DFT results

Compound & Space group & Theory & Lowest antisite pair formation energy [eV] \\
\hline
chalcopyrite BeSiAs$_{2}$ & - & r2SCAN+rVV10 & 0.99 \\
Mn2 Nd1 Si2 & I4/mmm & r2SCAN meta-GGA & 2.25 \\
Heusler GaMnRu$_{2}$ & Fm$\bar{3}$m & r2SCAN meta-GGA & 1.01 \\
V5SiC2 & Immm & r2SCAN meta-GGA & 2.34 \\
Ag2In2SeS3 & C2 & r2SCAN+rVV10 & 1.13 \\
GaMnGe & P4/nmm & r2SCAN meta-GGA & 0.19 \\
Al$_{4}$IrSrSi$_{2}$ & P4/mmm & r2SCAN meta-GGA & 0.94 \\
AgAl3As2Te2 & P-4m2 & HSE06 hybrid DFT & 1.00 \\